Computed values

[r2SCAN+rVV10] a free-standing (011) film of 8 cation layers cut from antipolar orthorhombic (Pbca) Hf0.5Zr0.5O2, indexed on a 10.0 × 5.2 × 5.1 Å cell, Hf and Zr in alternate planes, with 6 H2O taken up on each face per 73 Å² cell (remark: not checked against measurements; some molecules are loosely bound and turn easily; sensitive to the arrangement of H): mean d(M–O_3c) on the higher-E_vac face = 2.13 angstrom, mean Bader charge on O atoms coordinated to 3 cations on the higher-vacuum-level face = -1.32 e, mean bond distance of OH attached to 1 cation on the side with the higher vacuum level = 2.08 angstrom, average Bader charge of OH bonded to 1 cation on the surface with the higher vacuum level = -0.69 e, mean bond length of OH with 2 nearest-neighbour cations at the face of higher vacuum energy = 2.17 angstrom, atoms-in-molecules (AIM) charge averaged over OH species bonded to 2 cations on the face with the higher-lying vacuum level = -0.70 e